{"compound": "O4Sn2Ti", "space_group": "P4_2/mbc", "system": "Sn-site vacancy (V_Sn)", "method": "r²SCAN with HSE06 band edges", "remark": "further charges may be stable", "charge-state transition level (−/2−) referenced to the VBM [eV]": 0.15, "charge-state transition level (−/2−) under the CBM [eV]": 1.81}
{"compound": "BaBi2Mg2", "space_group": "P-3m1", "system": "native Bi interstitial (Bi_i)", "method": "hybrid DFT (HSE06)", "remark": "further charges may be stable", "charge-state transition level (3+/2+) referenced to the VBM [eV]": 0.17, "charge-state transition level (3+/2+) under the CBM [eV]": 0.96, "charge-state transition level (2+/+) referenced to the VBM [eV]": 0.31, "charge-state transition level (2+/+) under the CBM [eV]": 0.81, "charge-state transition level (+/0) referenced to the VBM [eV]": 0.78, "charge-state transition level (+/0) under the CBM [eV]": 0.34}
{"compound": "Rh2O3(II)-type In2O3", "system": "In-site vacancy (V_In)", "method": "r²SCAN with HSE06 band edges", "remark": "further charges may be stable", "charge-state transition level (3+/2+) referenced to the VBM [eV]": 0.28, "charge-state transition level (3+/2+) under the CBM [eV]": 2.20, "charge-state transition level (2+/+) referenced to the VBM [eV]": 1.04, "charge-state transition level (2+/+) under the CBM [eV]": 1.44, "charge-state transition level (+/−) referenced to the VBM [eV]": 1.65, "charge-state transition level (+/−) under the CBM [eV]": 0.82}
{"compound": "Sn2P2Se6", "space_group": "P21/c", "system": "interstitial H", "method": "DD-RSH-CAM", "remark": "further charges may be stable", "charge-state transition level (+/−) referenced to the VBM [eV]": 1.11, "charge-state transition level (+/−) under the CBM [eV]": 0.62}
{"compound": "CuRb2Se4Ta", "space_group": "Fddd", "system": "Ba at the Rb position (Ba_Rb)", "method": "DD-RSH-CAM", "remark": "further charges may be stable", "charge-state transition level (+/0) referenced to the VBM [eV]": 3.13, "charge-state transition level (+/0) under the CBM [eV]": 0.70}
{"compound": "Mg4Se3Te", "space_group": "R3m", "system": "Mg-site vacancy (V_Mg), on the 3a site, fractional coordinates 0, 0, 0", "method": "r²SCAN+rVV10 with HSE06 band edges", "remark": "further charges may be stable", "charge-state transition level (−/2−) referenced to the VBM [eV]": 1.96, "charge-state transition level (−/2−) under the CBM [eV]": 0.50}
{"compound": "α-AlLi5O4", "system": "N at the O position (N_O), 8c position, (x, y, z) = (0.01, 0.51, 0.75)", "method": "r²SCAN with HSE06 band edges", "charge-state transition level (+/0) referenced to the VBM [eV]": 1.50, "charge-state transition level (+/0) under the CBM [eV]": 5.12, "charge-state transition level (0/−) referenced to the VBM [eV]": 3.30, "charge-state transition level (0/−) under the CBM [eV]": 3.33}
{"compound": "Ba2BiMgSb", "space_group": "Cmc2_1", "system": "Ba-site vacancy (V_Ba), on the 4a site, fractional coordinates 0, 0.03, 0", "method": "r²SCAN+rVV10 with HSE06 band edges", "charge-state transition level (−/2−) referenced to the VBM [eV]": 0.27, "charge-state transition level (−/2−) under the CBM [eV]": 0.92}
{"compound": "FNa5O16Pr4Si4", "space_group": "I-4", "system": "interstitial H atom (H_i)", "method": "hybrid DFT (HSE06)", "remark": "4f levels left out", "charge-state transition level (+/−) referenced to the VBM [eV]": 4.19, "charge-state transition level (+/−) under the CBM [eV]": 2.05}
{"compound": "AsInS3", "space_group": "Pnma", "system": "Fe at the As position (Fe_As)", "method": "hybrid DFT (HSE06)", "charge-state transition level (3+/+) referenced to the VBM [eV]": 0.01, "charge-state transition level (3+/+) under the CBM [eV]": 1.65, "charge-state transition level (+/0) referenced to the VBM [eV]": 0.26, "charge-state transition level (+/0) under the CBM [eV]": 1.40, "charge-state transition level (0/−) referenced to the VBM [eV]": 0.86, "charge-state transition level (0/−) under the CBM [eV]": 0.80}
{"compound": "InGaZnO4", "space_group": "P2/m", "system": "Hf on In's site next to Zn on Ga's site, an ordered alloy", "method": "PBE0", "charge-state transition level (+/0) referenced to the VBM [eV]": 0.76}
{"compound": "diamond cubic Si", "space_group": "Fd-3m", "system": "Te-C pair (Te_Si–C_i)", "method": "hybrid DFT (HSE06)", "remark": "the host may rearrange around Te_Si–C_i(+1); the host may rearrange around Te_Si–C_i(0)", "charge-state transition level (+/0) referenced to the VBM [eV]": 0.60, "charge-state transition level (+/0) under the CBM [eV]": 0.55}
{"compound": "AsRh2SbTi2", "space_group": "Pm", "system": "Sb-site vacancy (V_Sb), Wyckoff position 1b at (0.37, 0.5, 0.62)", "method": "hybrid DFT (HSE06)", "remark": "further charges may be stable", "charge-state transition level (+/0) referenced to the VBM [eV]": 0.58, "charge-state transition level (+/0) under the CBM [eV]": 0.91, "charge-state transition level (0/2−) referenced to the VBM [eV]": 0.82, "charge-state transition level (0/2−) under the CBM [eV]": 0.68, "charge-state transition level (2−/3−) referenced to the VBM [eV]": 1.30, "charge-state transition level (2−/3−) under the CBM [eV]": 0.19}
{"compound": "AsRuTe", "space_group": "P2_1/c", "system": "O at the Te position (O_Te)", "method": "hybrid DFT (HSE06)", "charge-state transition level (+/0) referenced to the VBM [eV]": 0.04, "charge-state transition level (+/0) under the CBM [eV]": 1.60, "charge-state transition level (0/−) referenced to the VBM [eV]": 1.10, "charge-state transition level (0/−) under the CBM [eV]": 0.54}
{"compound": "P2Pd", "space_group": "C2/c", "system": "Se at the P position (Se_P)", "method": "r²SCAN with HSE06 band edges", "remark": "further charges may be stable", "charge-state transition level (+/0) referenced to the VBM [eV]": 0.99, "charge-state transition level (+/0) under the CBM [eV]": 0.01}
{"compound": "h-BN", "space_group": "P6_3/mmc", "system": "N-H pair (N_B–H_i)", "method": "DFT (r2SCAN)", "remark": "at or just beyond a band edge in HSE06", "charge-state transition level (2+/+) referenced to the VBM [eV]": -0.65}
{"compound": "Ca3S2Se", "space_group": "P-3m1", "system": "Cl at the S position (Cl_S)", "method": "r²SCAN with HSE06 band edges", "charge-state transition level (+/0) referenced to the VBM [eV]": 3.06, "charge-state transition level (+/0) under the CBM [eV]": 0.05}
{"compound": "Sr2MgMoO6", "space_group": "I4/m", "system": "Mg on Sr's site", "method": "DD-RSH-CAM", "charge-state transition level (2+/0) referenced to the VBM [eV]": 1.75, "charge-state transition level (2+/0) under the CBM [eV]": 2.89}
{"compound": "α-Al2O3", "system": "C-Zr pair (C_O–Zr_Al)", "method": "PBE0", "charge-state transition level (3+/2+) referenced to the VBM [eV]": 2.83, "charge-state transition level (2+/+) referenced to the VBM [eV]": 2.87, "charge-state transition level (+/0) referenced to the VBM [eV]": 3.33, "charge-state transition level (0/−) referenced to the VBM [eV]": 4.93}
{"compound": "Be2CdSe3", "space_group": "Fdd2", "system": "native Se interstitial (Se_i)", "method": "hybrid DFT (HSE06)", "charge-state transition level (2+/+) referenced to the VBM [eV]": 0.31, "charge-state transition level (2+/+) under the CBM [eV]": 3.03, "charge-state transition level (+/0) referenced to the VBM [eV]": 0.52, "charge-state transition level (+/0) under the CBM [eV]": 2.82, "charge-state transition level (0/2−) referenced to the VBM [eV]": 2.49, "charge-state transition level (0/2−) under the CBM [eV]": 0.85}
{"compound": "Zn2GeSiN4", "space_group": "I-4", "system": "Li on Zn's site, site 2c at 0 0.5 0.25", "method": "r²SCAN with HSE06 band edges", "remark": "further charges may be stable", "charge-state transition level (0/−) referenced to the VBM [eV]": 0.73, "charge-state transition level (0/−) under the CBM [eV]": 3.27}
{"compound": "SrAgSF", "space_group": "P4/nmm", "system": "Li on Sr's site", "method": "hybrid DFT (HSE06)", "remark": "The perfect crystal gains by a distortion that a defect or a carrier set off in another calculation, so it is probably unstable at 0 K, and these numbers are for the undistorted form", "charge-state transition level (0/−) referenced to the VBM [eV]": 0.05, "charge-state transition level (0/−) under the CBM [eV]": 2.27}
{"compound": "BeMgP4Si2", "space_group": "I-4", "system": "C at the P position (C_P)", "method": "r²SCAN with HSE06 band edges", "remark": "further charges may be stable", "charge-state transition level (0/−) referenced to the VBM [eV]": 0.26, "charge-state transition level (0/−) under the CBM [eV]": 1.71}
{"compound": "Ba2GeS4", "space_group": "Pnma", "system": "Sb at the Ge position (Sb_Ge)", "method": "r²SCAN+rVV10 with HSE06 band edges", "remark": "The perfect crystal gains by a distortion that a defect or a carrier set off in another calculation, so it is probably unstable at 0 K, and these numbers are for the undistorted form", "charge-state transition level (+/−) referenced to the VBM [eV]": 1.59, "charge-state transition level (+/−) under the CBM [eV]": 1.78}